DFT results

ZnAgAsO4 (I-4), +1.5% biaxial strain in the (001) plane, other dimensions held
functional: HISS
calculated electronic band gap: 3.78 eV

Zr2N2Se (P63/mmc)
functional: AM05
calculated electronic band gap: 0.30 eV

PbSnZn2Te4 (C2/m)
functional: r2SCAN+SOC
calculated electronic band gap: 0.00 eV

InNaLi2Cl6 (R3), -2.4% biaxial strain in the (10-10) plane
functional: HSE
calculated electronic band gap: 5.15 eV

HfSH2 (I4mm), on the lattice of HfSeH2
functional: HSE
calculated electronic band gap: 1.33 eV

Sn2Ni2ScLa (P-3m1), +2.25% shear strain between [11-20] and [0001]
functional: HSE
calculated electronic band gap: 0.00 eV

AlMn (Cmcm)
functional: GGA-PBEsol
calculated electronic band gap: 0.00 eV

WTa2HfO10 (P4mm), +1.8% shear strain between [110] and [001]
functional: HSE
calculated electronic band gap: 3.05 eV